Crystal & Space group & Method & Hydrogenic donor binding energy [meV] & a$_{B}$* of a hydrogen-like donor [Å] & Effective static dielectric constant seen by a point charge \\
\hline
Na$_{2}$GaAlTe$_{4}$ & I-42m, tetragonal & r²SCAN+rVV10 & 18.8 & 25.5 & 15.1 \\